Computed values

According to r2SCAN+rVV10, Pt(MeCp)Me3 adsorbed on bare GaAs(110) (coverage 0.74 per nm², intact) (remark: partly dissociated, with a bond stretched by over 18%) has a shortest bond length between an Pt atom of the adsorbate and an As atom of the surface of 2.56 Å, a shortest bond length between an C atom of the adsorbate and an Ga atom of the surface of 2.15 Å, a largest change in Pt–C bond distance upon adsorption of 1.411 Å, a maximum change in C–C bond length upon adsorption of -0.048 Å and a largest change in C–H bond distance upon adsorption of 0.013 Å.